DFT results

Within DFT-PBEsol, the band of the bend of OH bonded to Si (mixed with the Si-O stretch of OH bonded to Si; one mode per cell) at the reacting site before the step O-H* + (O)2HfCl2* → (O)3HfCl* + HCl (earlier: HfCl4 binds at O-H and loses Cl as HCl, then the grafted group loses Cl as HCl to another O-H) on a-SiO₂ terminated by OH at an areal density of 4.1 nm⁻² (A_cell = 1.5 nm²) (remark: not checked against measurements; one small patch, and a learned potential made the glass; rough, from few k-points) is found to have an IR intensity per cell summed over both in-plane directions of 160 km/mol.
Within DFT-PBEsol, the band of the N-H stretch of hydrogen-bonded NH bonded to Al and Hf (one mode per cell) at the reacting site after the step N-H* + HfCl4 → N-HfCl3* + HCl on AlN(101̄0) surface with each top-layer Al capped by one NH₂ and each top-layer N by one H (A_cell = 0.9 nm²) (remark: not checked against measurements; the product may have lower forms; rough, from few k-points) is found to have an IR intensity per cell summed over both in-plane directions of 1700 km/mol.
The band of the Si-Si stretch of SiH3 bonded to Si (one mode per cell) at the reacting site after the step Si2H6(g) → Si2H5* + H* (at neighbouring atoms of two dimers in one row (bare Si and bare Ge)) on adsorbate-free Si(001)-(2x1) (A_cell = 2.4 nm²) was studied in DFT-PBEsol (remark: not checked against measurements; the product may have lower forms), where its absolute IR intensity A per cell (E-field perpendicular to the surface) equals 1.7 km/mol.
Within DFT-PBEsol, the band of the O-H stretch of hydrogen-bonded OH bonded to two Al (the lower in wavenumber of 2 such; one mode per cell) at the reacting site after the step O-H* + SiMe3(NMe2) → O-SiMe3* + HNMe2 on hydroxylated α-Al2O3(0001), with 15.3 bridging OH per nm² (1.4 nm² cell) (remark: not checked against measurements; the product may have lower forms) is found to have an absolute IR intensity A per cell (E-field perpendicular to the surface) of 0.1 km/mol.
The band of the rock of CH3 bonded to C (the 2nd highest in wavenumber of 3 such; 2 modes per cell) at the reacting site after the step N-H* + Hf(NEtMe)4 → N-Hf(NEtMe)3* + HNEtMe on β-Si₃N₄(0001) with NH₂ and NH coverages of 6.0 and 6.0 nm⁻² (A_cell = 1.5 nm²) was studied in DFT-PBEsol (remark: not checked against measurements; the product may have lower forms; rough, from few k-points), where its IR intensity per cell summed over both in-plane directions equals 61 km/mol.
Within DFT-PBEsol, the band of the As-H stretch of AsH bonded to Al and C (one mode per cell) at the reacting site after the step AsH2C(CH3)3(g) → AsHC(CH3)3* + H* (at two bonded surface atoms (bare Al and bare As)) on clean AlAs(110) (A_cell = 1.4 nm²) (remark: not checked against measurements; the product may have lower forms; rough, from few k-points) is found to have an IR intensity per cell summed over both in-plane directions of 85 km/mol.
The band of the antisymmetric Hf-O stretch of O bonded to three Hf (mixed with the skeletal bend at Hf bonded to Cl and six O; one mode per cell) at the reacting site before the step O-HfCl3* + H2O → O-HfCl2(OH)* + HCl (earlier: HfCl4 binds at O-H and loses Cl as HCl) on hydroxylated (1̄11) face of monoclinic-phase HfO₂ with singly coordinated OH at 2.3 nm⁻² and bridging OH at 2.3 nm⁻² (A_cell = 1.3 nm²) was studied in DFT-PBEsol (remark: not checked against measurements), where its absolute IR intensity A per cell (E-field perpendicular to the surface) equals 79 km/mol.